Calculated properties

[HSE06 hybrid DFT] KBiO2 in I4/mcm: calculated minimum direct energy gap = 2.44 eV